Calculated properties

Formula, Symmetry, System, Functional, Result
monoclinic Bi1 Sb1 Sn1 Te4, #11, -, rev-vdW-DF2, V/N 33 Å3/atom
Zn6SeTe5, C2, "(100) surface, 6.4 Å film", GGA-PBEsol, average nearest-neighbour interatomic distance 2.524 Å; separation of the film's two opposite outermost atomic planes 4.596 Å; shortest interatomic distance 2.416 Å